Computed values

ZrSn2O6 (P42/mnm, tetragonal) / HSE06 hybrid DFT / net moment: 0.00 μB/atom
TbPdIn (P-62m, hexagonal) / r2SCAN meta-GGA (remark: 4f moments left out) / net moment: 0.00 μB/atom
In2Cr3O12 (P21/c) / r2SCAN meta-GGA / density: 3.57 g/cm³ / energy above competing phases: -63 meV/atom / cohesive energy: 4.69 eV/atom
Pd2Cd3In2 (Ibam) / r2SCAN meta-GGA / density: 9.43 g/cm³ / energy above competing phases: 88 meV/atom / cohesive energy: 2.61 eV/atom / states at Fermi level: 0.29 per eV per atom
Sr3Zn3Ge4O14 (P1, triclinic) / MS2 / energy of formation: -2.06 eV/atom
Zn23SnTe24 (P-4m2, tetragonal) / r²SCAN+rVV10 / density: 5.64 g/cm³ / energy above competing phases: 32 meV/atom / cohesive energy: 2.60 eV/atom
Zn4AlAsS4 (I-4, tetragonal), P-for-S substitution / the study of a defect (r²SCAN, along one configuration coordinate) / room-temperature width of the acceptor's emission band: 0.27 eV / defect's Huang-Rhys factor: 8.7
LiMg2ZnInO5 (Cm, monoclinic) / r2SCAN meta-GGA / volume: 9.9 Å³/atom
PbSi2O5 (Pnma, orthorhombic) / r2SCAN meta-GGA / energy of formation: -2.58 eV/atom
Cu2SiSe3 (Cc), (101) surface / r²SCAN+rVV10 (remark: may be polar) / surface energy: 0.57 J/m2
CuNiO2 (I41/amd, tetragonal) / r²SCAN+U / volume: 9.4 Å³/atom
LaTh2SbTe2 (P-3m1, trigonal) / r²SCAN+rVV10 / theoretical band gap: 0.00 eV